Calculated properties

tetragonal Sr5TeSe4 (110) surface [I4/m], SrTe-terminated, with SrSe beneath, from the bulk band edges; HSE06 hybrid DFT; electron affinity χ: 2.62 eV
rhombohedral Y6IrO12 (0001) surface [R-3], terminated by 3 O, with 3 O and 3 Y beneath, from the bulk band edges; HSE06 hybrid DFT; electron affinity χ: 4.80 eV
triclinic PdScF6 (10-1) surface [P-1], F-terminated, with 2 F beneath, from the bulk band edges; r2SCAN meta-GGA; electron affinity χ: 7.04 eV
Mg2TaN3 [Cmc21], (010) surface, ending in Mg2TaN3 over Mg2TaN3, from the bulk band edges; r2SCAN meta-GGA; electron affinity χ: 1.16 eV
tetragonal YOF (100) surface, terminated by half a layer of YOF, with YOF beneath, from the bulk band edges; HSE06 hybrid DFT; electron affinity χ: -0.28 eV
orthorhombic BaCaGa4O8 (110) surface [Imm2], terminated by half a layer of Ba, with GaO beneath, from the bulk band edges; HSE06 hybrid DFT; electron affinity χ: 2.52 eV
tetragonal GeV4S8 (001) surface [I-4m2], terminated by 4 S, with 2 V beneath, from the bulk band edges; HSE06 hybrid DFT; electron affinity χ: 4.96 eV
cubic Lu2Ru2O7 (100) surface [Fd-3m], terminated by half a layer of Lu2Ru2, with O beneath, from the bulk band edges; r2SCAN meta-GGA; electron affinity χ: 3.45 eV
orthorhombic SrCu2O3 (111) surface [Cmmm], O-terminated, with Cu beneath, from the bulk band edges; r2SCAN meta-GGA; electron affinity χ: 3.61 eV
triclinic Mg3Fe4V6O24 (010) surface [P-1], terminated by O (out of FeO3), with FeO2 (out of FeO3) and V beneath, from the bulk band edges; r²SCAN+U; electron affinity χ: 5.07 eV
orthorhombic Cs2KTiF6 (001) surface [Immm], KTiF4-terminated, with F beneath, from the bulk band edges; r²SCAN+U; electron affinity χ: 1.19 eV
monoclinic Ca2AlSbO6 (001) surface [P21/c], terminated by 2 O, with AlSb beneath, from the bulk band edges; r2SCAN meta-GGA; electron affinity χ: 2.59 eV
orthorhombic BiInTe (101) surface [Pnma], Te-terminated, with InTe beneath, from the bulk band edges; HSE06 hybrid DFT; electron affinity χ: 4.36 eV
orthorhombic Sc2Te3 (010) surface [Fddd], Sc2Te3-terminated, with Sc2Te3 beneath, from the bulk band edges; HSE06 hybrid DFT; electron affinity χ: 4.44 eV
α-As2Te3 [C2/m], (201) surface, ending in Te over Te and As, from the bulk band edges; HSE06 hybrid DFT; electron affinity χ: 4.27 eV
monoclinic NaCo2Mo2O10H3 (110) surface [C2/m], terminated by Na (out of NaCoH), with O beneath, from the bulk band edges; r²SCAN+U; electron affinity χ: 2.39 eV
monoclinic Lu6Ge4O17 (10-1) surface [P2/c], terminated by O (out of LuO3), with O, Ge, Lu, 2 O, LuO2 (out of LuO3) and LuO beneath, from the bulk band edges; HSE06 hybrid DFT; electron affinity χ: 2.70 eV
cubic LiSr4B3N6 (211) surface [Im-3m], terminated by half a layer of N, with half a layer of Sr2B2, N, half a layer of N and LiSr2B beneath, from the bulk band edges; HSE06 hybrid DFT; electron affinity χ: 1.28 eV
monoclinic CaBiCuS3 (10-1) surface [P21/m], Ca-terminated, with S beneath, from the bulk band edges; HSE06 hybrid DFT; electron affinity χ: 1.92 eV
arsenopyrite-type RuSbS (100) surface, Sb-terminated, with Ru beneath, from the bulk band edges; HSE06 hybrid DFT; electron affinity χ: 3.67 eV
betaI-Li2CoSiO4 (100) surface, LiCoO2-terminated, with SiO beneath, from the bulk band edges; r²SCAN+U; electron affinity χ: 1.61 eV
orthorhombic SrCa(CO3)2 (100) surface [Pmc21], O-terminated, with CaCO beneath, from the bulk band edges; HSE06 hybrid DFT; electron affinity χ: 1.03 eV
monoclinic BaAuSbTe3 (10-1) surface [P21/m], Ba-terminated, with Te beneath, from the bulk band edges; r²SCAN+rVV10; electron affinity χ: 2.52 eV
monoclinic Cs3U2O6(PO4) [C2/c], (111) surface, terminated by Cs0.5O (out of CsO), with Cs beneath, from the bulk band edges; r2SCAN meta-GGA; electron affinity χ: 2.73 eV
double perovskite Ba2MgWO6 [Fm-3m], (100) surface, ending in MgWO4 over O, from the bulk band edges; r2SCAN meta-GGA; electron affinity χ: 3.27 eV
triclinic RbC2N7O6 (001) surface [P-1], O-terminated, with N beneath, from the bulk band edges; HSE06 hybrid DFT; electron affinity χ: 4.52 eV
monoclinic BiS2 (31-2) surface [C2/m], S-terminated, with S and S beneath, from the bulk band edges; HSE06 hybrid DFT; electron affinity χ: 3.81 eV
kesterite Cu2BeSnSe4 (110) surface, terminated by half a layer of Se, with CuBe beneath, from the bulk band edges; r2SCAN meta-GGA; electron affinity χ: 5.11 eV
alpha-Ba2P2O7 (011) surface, terminated by half a layer of Ba, with O beneath, from the bulk band edges; r2SCAN meta-GGA; electron affinity χ: -0.71 eV
Bi2O2(SO4) [C2/c], (110) surface, ending in Bi over Bi and 5 O, from the bulk band edges; r2SCAN meta-GGA; electron affinity χ: 2.32 eV
half-Heusler ScPdSb (100) surface [F-43m], terminated by half a layer of Pd, with ScSb beneath, from the bulk band edges; HSE06 hybrid DFT; electron affinity χ: 3.34 eV
monoclinic SrB2S4 (001) surface [P21/c], Sr-terminated, with BS beneath, from the bulk band edges; HSE06 hybrid DFT; electron affinity χ: 2.09 eV